DFT results

crystal; space group; functional; calculated maximum gap around the Fermi energy [eV]; calculated HOMO-LUMO gap [eV]
B6P5N; Cm; PBEsol; 1.081; 1.081